Computed values

An N atom (in C7H12HfNS; bonded to 2 C and Hf) of the adsorbed product of the step O-Hf(C5H5)(NMe2)2* + H2S → O-Hf(C5H5)(NMe2)(SH)* + HNMe2 (earlier: HfCp(NMe2)3 binds at O-H and loses NMe2 as HNMe2) on α-cristobalite SiO2(101) slab with single (Q3) silanols at a coverage of 4.9 nm⁻² (surface coverage 0.61 nm⁻²) was studied in r²SCAN ΔSCF on r²SCAN+rVV10 geometries (remark: not checked against measurements; the product may have lower forms), where its core-level N 1s binding-energy shift relative to N bonded to 2 C and Hf in gaseous HfCp(NMe2)3, a mean over 3 such atoms equals 0.55 eV, its initial-state contribution to the N 1s core-level binding-energy shift relative to N bonded to 2 C and Hf in gaseous HfCp(NMe2)3, averaged over 3 such atoms equals 1.12 eV and its relaxation contribution to the N 1s BE shift relative to N bonded to 2 C and Hf in the free HfCp(NMe2)3 molecule, a mean over 3 such atoms equals -0.57 eV.
Within PBEsol ΔSCF on r²SCAN+rVV10 geometries, an N atom (in C4H10N; bonded to 2 C, and to Si and Ti of the surface) of reacted Ta(NtBu)(NEt2)3 (split into C12H29N3Ta (on Si and Ti) and C4H10N (on Si and Ti)) on clean C54-TiSi2(001) (surface coverage 0.64 nm⁻²) (remark: not checked against measurements; the thin slab distorts; the surface is metastable, as it has a lower form; other products may be lower) is found to have a core-level N 1s binding-energy shift (relative to N bonded to 2 C and Ta in gaseous Ta(NtBu)(NEt2)3, after adding the adsorbate-free surface's work function) of -0.38 eV.
An N atom (bonded to 3 Si at 1.76 to 1.86 Å; 5.2 Å from the defect's centre; 0.1 Å into the amorphous Si3N4 from the interface) at interstitial H (charge +1; 0.4 Å into the Si from the interface) in a stack of Si3N4-on-silicon system with (001) substrate orientation was studied in r²SCAN ΔSCF on HSE06 geometries (remark: atoms' shifts narrowly missed their lab check; one small model of the interface), where its XPS binding-energy shift of N 1s from the same atom's defect-free value equals 0.24 eV.
Within r²SCAN ΔSCF on HSE06 geometries, an N atom (bonded to 4 Si at 1.75 to 1.93 Å; 2.1 Å from the defect's centre; 4.2 Å into the amorphous Si3N4 from the interface at the N face (000-1) of Al0.25Ga0.75N) at an N vacancy (charge +1; 4.0 Å into the amorphous Si3N4 from the interface at the N face (000-1) of Al0.25Ga0.75N) in a stack of polar-oriented Al0.25Ga0.75N with Si3N4 overlayers (remark: atoms' shifts narrowly missed their lab check; one small model of the interface) is found to have a XPS binding-energy shift of N 1s from the same atom's defect-free value of 1.88 eV.
A missing Se atom paired with substitutional N on the Se site (v_Se–N_Se) in zinc-blende ZnSe [F-43m, No. 216] (charge +1, atom: N with 4 Zn at 1.91 to 1.99 Å, part of the defect) was studied in PBEsol ΔSCF on r²SCAN geometries (remark: such values missed their lab check), where its N 1s core-level binding energy shift relative to substitutional N on the Se site in charge state -1 equals 0.69 eV.
Within PBEsol ΔSCF on r²SCAN+rVV10 geometries, an N atom (bonded to 2 H and N, and to Al of the surface; donating an H bond to N; one of 2 alike) of intact adsorbed N2H4 on bare AlN(10-10) (coverage 1.08 per nm²) (remark: not checked against measurements) is found to have a N 1s binding energy minus that of N bonded to 2 H and N in gaseous N2H4 of 0.51 eV.
Within PBEsol ΔSCF on r²SCAN+rVV10 geometries, an N atom (in a molecule with no bond to the surface; bonded to H, C and N; donating an H bond to O) of intact adsorbed 1,2,4-triazole on hydroxylated α-Al2O3(0001) surface with 15.3 bridging OH groups per nm² (surface coverage 0.73 nm⁻²) (remark: not checked against measurements) is found to have a core-level N 1s binding-energy shift (relative to N bonded to H, C and N in gaseous triazole) of -2.21 eV.
Within r²SCAN ΔSCF on r²SCAN+rVV10 geometries, an N atom (in C4H10N; bonded to 2 C, and to Ti of the surface) of the adsorbed product of the step SiH2(NEt2)2 → SiH2(NEt2)* + NEt2* on clean TiN(100) (surface coverage 0.86 nm⁻²) (remark: not checked against measurements; the program warned about the relaxation's electronic state; the product may have lower forms; the hole is probably overscreened in this small cell) is found to have a core-level N 1s binding-energy shift (relative to N bonded to 2 C and Si in gaseous SiH2(NEt2)2, after adding the adsorbate-free surface's work function) of -2.98 eV and a final-state (screening) part of the N 1s shift (relative to N bonded to 2 C and Si in gaseous SiH2(NEt2)2, after adding the adsorbate-free surface's work function) of -2.48 eV.
Within PBEsol ΔSCF on r²SCAN geometries, an N atom (bonded to 6 Ti at 2.11 to 2.27 Å; bonded to the added Ti; in the electrode's outer plane) at Ti on Al's site (2.2 Å into the amorphous Al2O3 from the electrode's outer plane) in a stack of TiN(001)–amorphous Al2O3–TiN(001) junction with O added at an areal density of 5.2 nm⁻² (remark: atoms' shifts narrowly missed their lab check; one small model of the interface; the stack has a lower, rebuilt form) is found to have a XPS binding-energy shift of N 1s from the same atom's defect-free value of 0.25 eV, a N 1s core-level shift in the initial-state approximation, with respect to the same atom in the absence of the defect of 0.30 eV and a N 1s ΔBE, final-state part (with defect minus without, same atom) of -0.05 eV.
Interstitial Be paired with substitutional Al on the Ga site (Be_i–Al_Ga) in hexagonal gallium nitride (charge +2, atom: N with 1 Be at 1.67 Å, 1 Al at 1.95 Å and 3 Ga at 2.05 to 2.12 Å, 1.7 Å from the defect) was studied in HSE06 ΔSCF on r²SCAN geometries (remark: such values missed their lab check), where its N 1s XPS chemical shift relative to the defect-free host equals 1.40 eV.
Within PBEsol ΔSCF on r²SCAN+rVV10 geometries, an N atom (bonded to 2 C and Hf, and to Hf of the surface; one of 2 alike) of intact adsorbed Hf(NMe2)4 on monoclinic HfO2(001) hydroxylated to 7.6 bridged OH groups/nm² (surface coverage 0.95 nm⁻²) (remark: not checked against measurements; at best metastable, as a reacted form is lower) is found to have a core-level shift (CLS) of N 1s referenced to the N atom with 2 C and one Hf as nearest neighbors in an isolated Hf(NMe2)4 molecule of -0.33 eV.
Within HSE06 ΔSCF on r²SCAN geometries, B on Si's site next to Hf on Si's site in β-Si3N4 [P63/m] (charge -1, atom: N with 1 B at 1.52 Å, 1 Si at 1.67 Å and 1 Hf at 1.97 Å, 1.5 Å from the defect) (remark: such values missed their lab check) is found to have a ΔEB(N 1s) relative to the same site in the perfect lattice of -1.74 eV and a N 1s core-level shift with respect to the site-averaged pristine bulk value of -2.04 eV.
Within PBEsol ΔSCF on r²SCAN+rVV10 geometries, an N atom (in a molecule with no bond to the surface; bonded to 2 C and Si; one of 2 alike) of intact adsorbed SiMe2(NMe2)2 on H/Ru(0001) (1 ML, fcc hollow) (surface coverage 0.99 nm⁻²) (remark: not checked against measurements; at best metastable, as a reacted form is lower; the hole is probably overscreened in this small cell) is found to have a work-function-corrected N 1s BE shift (adsorbate-free surface Φ added) relative to N bonded to 2 C and Si in gas-phase Me2Si(NMe2)2 of -0.50 eV.
An N atom (bonded to 6 Ti at 2.05 to 2.11 Å; 3.0 Å from the defect's centre; 1.1 Å into the electrode from the electrode's outer plane that the polarization points towards) at F on N's site (1.0 Å into the electrode from the electrode's outer plane that the polarization points towards) in a stack of orthorhombic Hf0.5Zr0.5O2 between TiN(111) electrodes with 5.6 more O per nm² was studied in PBEsol ΔSCF on r²SCAN geometries (remark: atoms' shifts narrowly missed their lab check; one small model of the interface; the oxide has a head-to-head domain wall), where its XPS binding-energy shift of N 1s from the same atom's defect-free value equals 0.21 eV, its N 1s core-level shift in the initial-state approximation, with respect to the same atom in the absence of the defect equals 0.16 eV and its N 1s ΔBE, final-state part (with defect minus without, same atom) equals 0.05 eV.
An N atom (bonded to 2 C and Si, and to Pd of the surface; one of 2 alike) of intact adsorbed SiMe2(NMe2)2 on pristine Pd(111) (surface coverage 0.95 nm⁻²) was studied in PBEsol ΔSCF on r²SCAN+rVV10 geometries (remark: not checked against measurements), where its work-function-corrected N 1s BE shift (adsorbate-free surface Φ added) relative to N bonded to 2 C and Si in gas-phase Me2Si(NMe2)2 equals 0.79 eV.
Within PBEsol ΔSCF on r²SCAN+rVV10 geometries, an N atom (bonded to 2 C and Zr, and to Mo of the surface; one of 3 alike) of intact adsorbed Zr(NEtMe)4 on pristine Mo(110) (surface coverage 0.65 nm⁻²) (remark: not checked against measurements) is found to have a core-level N 1s binding-energy shift (relative to N bonded to 2 C and Zr in gaseous Zr(NEtMe)4, after adding the adsorbate-free surface's work function) of 0.62 eV.
Within PBEsol ΔSCF on r²SCAN+rVV10 geometries, an N atom (bonded to 2 C and Hf; one of 2 alike) of intact adsorbed Hf(NEtMe)4 on pristine Ir(111) (surface coverage 0.63 nm⁻²) (remark: not checked against measurements) is found to have a core-level N 1s binding-energy shift (relative to N bonded to 2 C and Hf in gaseous Hf(NEtMe)4, after adding the adsorbate-free surface's work function) of 0.14 eV.
Within PBEsol ΔSCF on r²SCAN+rVV10 geometries, an N atom (bonded to 2 C and Hf, and to Zn of the surface; one of 2 alike) of intact adsorbed Hf(NMe2)4 on hydroxylated wurtzite ZnO(0001) surface with 5.6 OH per nm² in bridge sites (surface coverage 0.92 nm⁻²) (remark: not checked against measurements; the slab has an unscreened polarization field; a bond of the surface opens) is found to have a core-level shift (CLS) of N 1s referenced to the N atom with 2 C and one Hf as nearest neighbors in an isolated Hf(NMe2)4 molecule of -1.68 eV.
Within RPBE ΔSCF on r²SCAN+rVV10 geometries, an N atom (bonded to 2 H and C, and to Cu of the surface; one of 2 alike) of intact adsorbed ethylenediamine on bare Cu(111) (coverage 1.14 per nm²) (remark: not checked against measurements) is found to have a core-level N 1s binding-energy shift (relative to N bonded to 2 H and C in gaseous ethylenediamine, a mean over 2 such atoms, after adding the adsorbate-free surface's work function) of -0.15 eV.
An N atom (bonded to 3 Si at 1.70 to 1.85 Å; 1.9 Å from the defect's centre; 3.6 Å into the amorphous Si3N4 from the interface at the N face (000-1) of GaN) at a Si dangling bond (backed by three N) (charge -1; 5.2 Å into the amorphous Si3N4 from the interface at the N face (000-1) of GaN) in a stack of polar-oriented GaN with Si3N4 overlayers was studied in HSE06 ΔSCF (remark: atoms' shifts narrowly missed their lab check; one small model of the interface; includes this model's interface dipole), where its N 1s BE shift (reference: mean line position inside defect-free GaN) equals -1.37 eV.
An N atom (bonded to 3 F, and to Zr of the surface) of intact adsorbed NF3 on hydroxylated monoclinic ZrO2(-111), with 4.5 bridging OH per nm² (coverage 0.75 per nm²) was studied in r²SCAN ΔSCF on r²SCAN+rVV10 geometries (remark: not checked against measurements; at best metastable, as a reacted form is lower; less sure, as electrons probably drifted into a level that the hole pulls down; functionals disagree widely), where its ΔBE(N 1s) vs. gas-phase NF3 (reference N bonded to 3 F) equals -2.03 eV and its final-state contribution to the N 1s core-level shift relative to N bonded to 3 F in gas-phase NF3 equals -2.66 eV.
Substitutional Sr on the Hf site paired with substitutional N on the O site (Sr_Hf–N_O) in HZO [Pc, No. 7] (polar orthorhombic phase, Hf and Zr in alternate (001) planes, charge +1, on the O site with 2 Hf at 2.04 to 2.13 Å and 1 Zr at 2.17 Å, atom: N with 2 O at 1.46 to 1.47 Å, 1 Zr at 2.20 Å, 1 Sr at 2.41 Å and 1 Hf at 2.54 Å, part of the defect) was studied in PBEsol ΔSCF on r²SCAN geometries (remark: such values missed their lab check), where its N 1s core-level binding energy shift relative to substitutional N on the O site in charge state -1 equals 5.46 eV.
An N atom (bonded to 2 C and Ta) of intact adsorbed Ta(NtBu)(NEt2)3 on bare, unpassivated NiSi(010) (space group No. 62, Pnma setting, b shortest) (surface coverage 0.44 nm⁻²) was studied in RPBE ΔSCF on r²SCAN+rVV10 geometries (remark: not checked against measurements; the thin slab distorts; the surface is metastable, as it has a lower form), where its core-level N 1s binding-energy shift (relative to N bonded to 2 C and Ta in gaseous Ta(NtBu)(NEt2)3, after adding the adsorbate-free surface's work function) equals 0.40 eV.
Within LAK ΔSCF on r²SCAN geometries, an N atom (bonded to 4 Ta at 2.06 to 2.38 Å and 1 La at 2.48 Å; bonded to the added La; in the electrode's outer plane) at La on Ta's site (0.8 Å outside the electrode's outer plane) in a stack of TaN(001)–amorphous Al2O3–TaN(001) junction with O added at an areal density of 4.8 nm⁻² (remark: atoms' shifts narrowly missed their lab check; one small model of the interface; the stack has a lower, rebuilt form; includes a wider rearrangement of the stack; atoms move off their sites) is found to have a XPS binding-energy shift of N 1s from the same atom's defect-free value of -0.61 eV.
An N atom (bonded to 2 C, and to Zn of the surface) of intact adsorbed pyridine on bare zinc-blende ZnS(110) (surface coverage 0.82 nm⁻²) was studied in HSE06 ΔSCF on r²SCAN+rVV10 geometries (remark: not checked against measurements; less sure, as electrons probably drifted into a level that the hole pulls down), where its N 1s BE shift from N bonded to 2 C in gaseous pyridine equals 0.70 eV.
Within CCSD(T) with a fixed core hole on r²SCAN+rVV10 geometries, an N atom (bonded to 2 C) of gaseous N-methylmethanimine (MeNCH2) (isolated molecule) is found to have a ΔBE(N 1s) vs. gas-phase NH3 (reference N bonded to 3 H) of -0.28 eV.
Within r²SCAN ΔSCF on r²SCAN+rVV10 geometries, an N atom (in C2H6N; bonded to 2 C, and to Ga of the surface) of the adsorbed product of the step Hf(NMe2)3* → Hf(NMe2)2* + NMe2* (earlier: Hf(NMe2)4 dissociates at its bond to NMe2) on pristine surface of amorphous InGaZnO4 (surface coverage 0.86 nm⁻²) (remark: not checked against measurements; one small patch, and a learned potential made the glass; the product may have lower forms) is found to have a core-level shift (CLS) of N 1s referenced to the N atom with 2 C and one Hf as nearest neighbors in an isolated Hf(NMe2)4 molecule of 0.54 eV, a nitrogen 1s chemical shift (initial-state part, relative to nitrogen bonded to 2 C and Hf in TDMAH vapour) of 1.37 eV and a final-state contribution to the N 1s binding energy shift relative to N bonded to 2 C and Hf in gas-phase Hf(NMe2)4 of -0.83 eV.
Within RPBE ΔSCF on r²SCAN+rVV10 geometries, an N atom (in H3N2; bonded to H and N, and to 2 W of the surface) of the adsorbed product of the step N2H4 → NHNH2* + H* (N2H4 dissociates at a bond to H) on bare W(110) (coverage 0.88 per nm²) (remark: not checked against measurements; the product may have lower forms) is found to have a N 1s binding energy shift with respect to N bound to 2 H and another N in gaseous N2H4 (adsorbate-free surface's work function added) of -1.70 eV.
N on P's site next to interstitial H in zinc-blende GaP [F-43m] (charge -1, atom: N with 4 Ga at 1.99 to 2.09 Å, part of the defect) was studied in PBEsol ΔSCF on r²SCAN geometries (remark: such values missed their lab check; one k-point can split like atoms by about 0.3 eV), where its N 1s core-level binding energy shift relative to substitutional N on the P site in charge state 0 equals -0.71 eV.
An N atom (in C6H18N3Ti; bonded to 2 C and Ti; one of 2 alike) of the adsorbed product of the step Ti(NMe2)4 → Ti(NMe2)3* + NMe2* on bare GaAs(110) (coverage 0.74 per nm²) was studied in r²SCAN ΔSCF on r²SCAN+rVV10 geometries (remark: not checked against measurements; the product may have lower forms; less sure, as electrons probably drifted into a level that the hole pulls down), where its N 1s core-level shift (CLS) referenced to N bonded to 2 C and Ti in a free Ti(NMe2)4 molecule equals 0.63 eV and its final-state (screening) part of the N 1s shift (relative to N bonded to 2 C and Ti in gaseous Ti(NMe2)4) equals -1.56 eV.
An N atom (in C11H24N3Zr; bonded to H, 2 C and Zr) of reacted ZrCp(NMe2)3 (turned into C11H24N3Zr (with H from the slab, on O)) on hydroxylated anatase TiO2(001) at a terminal OH coverage of 4.7 nm⁻² (surface coverage 0.78 nm⁻²) was studied in PBEsol ΔSCF on r²SCAN+rVV10 geometries (remark: not checked against measurements; the real surface's full reconstruction is left out; other products may be lower), where its shift in N 1s binding energy from N bonded to 2 C and Zr in gas-phase ZrCp(NMe2)3 (mean over 3 atoms) equals 2.11 eV.
Within PBEsol ΔSCF on HSE06 geometries, an N atom (bonded to 3 Ga at 1.84 to 1.87 Å; 2.0 Å from the defect's centre; 4.2 Å into the GaN from the interface at the Ga face (0001) of GaN) at a Ga vacancy (charge +2; spin moment 1 μB; 3.4 Å into the GaN from the interface at the Ga face (0001) of GaN) in a stack of Al2O3/GaN(0001) (remark: atoms' shifts narrowly missed their lab check; one small model of the interface; the glass has partly ordered; the mean of any spin-split line; includes a wider rearrangement of the stack; atoms move off their sites; not converged with the cell's size) is found to have a XPS binding-energy shift of N 1s from the same atom's defect-free value of -1.17 eV.